First-principles data

Crystal & Symmetry & Functional & Result \\
\hline
CdGe2O5 & P-1, #2 & DFT (r2SCAN) & calculated density 6.21 g cm⁻³; decomposition energy ΔEd (compound minus competing phases) 12 meV per atom; cohesive energy of the solid 4.55 eV/atom \\
Y5Ru2 & C2/c, #15 & DFT (r2SCAN) & calculated density 5.88 g cm⁻³; decomposition energy ΔEd (compound minus competing phases) -6 meV per atom; cohesive energy of the solid 5.07 eV/atom; Fermi-level density of states 0.78 per eV per atom \\
AgIn3As2Se2 & P-4m2 & r²SCAN+rVV10 & calculated density 5.66 g cm⁻³; decomposition energy ΔEd (compound minus competing phases) 11 meV per atom; cohesive energy of the solid 3.25 eV/atom; Fermi-level density of states 0.00 per eV per atom \\
Zr6Sn2O & P4/mnc & DFT (r2SCAN) & calculated density 7.36 g cm⁻³; decomposition energy ΔEd (compound minus competing phases) 120 meV per atom; cohesive energy of the solid 5.76 eV/atom; Fermi-level density of states 0.54 per eV per atom \\
NiRu3 & P6_3/mmc, #194 & DFT (r2SCAN) & calculated density 11.75 g cm⁻³; decomposition energy ΔEd (compound minus competing phases) 119 meV per atom; cohesive energy of the solid 5.77 eV/atom; Fermi-level density of states 1.09 per eV per atom \\
Ba3MgSn3 & C2/m, #12 & DFT (r2SCAN) & calculated density 5.11 g cm⁻³; decomposition energy ΔEd (compound minus competing phases) 32 meV per atom; cohesive energy of the solid 3.25 eV/atom; Fermi-level density of states 0.16 per eV per atom \\
Cs2Pt3Se4 & Fmmm, #69 & DFT (r2SCAN) & calculated density 7.19 g cm⁻³; decomposition energy ΔEd (compound minus competing phases) -18 meV per atom; cohesive energy of the solid 4.01 eV/atom \\
YAgCr2O8 & I-4m2, #119 & DFT (r2SCAN) & calculated density 4.44 g cm⁻³; decomposition energy ΔEd (compound minus competing phases) 1 meV per atom; cohesive energy of the solid 5.16 eV/atom \\
TlSbF6 & R-3m, #166 & r²SCAN+rVV10 & calculated density 5.70 g cm⁻³; decomposition energy ΔEd (compound minus competing phases) 10 meV per atom; cohesive energy of the solid 3.80 eV/atom \\
MgHg2CdTe4 & I-42m & DFT (r2SCAN) & calculated density 6.22 g cm⁻³; decomposition energy ΔEd (compound minus competing phases) 10 meV per atom; cohesive energy of the solid 2.10 eV/atom \\
Tc2RuAl2B2 & Cmmm, #65 & DFT (r2SCAN) & calculated density 7.84 g cm⁻³; decomposition energy ΔEd (compound minus competing phases) -53 meV per atom; cohesive energy of the solid 6.11 eV/atom; Fermi-level density of states 0.25 per eV per atom \\
LaInO & P4/nmm & DFT (r2SCAN) & calculated density 6.02 g cm⁻³; cohesive energy of the solid 5.29 eV/atom; Fermi-level density of states 0.47 per eV per atom \\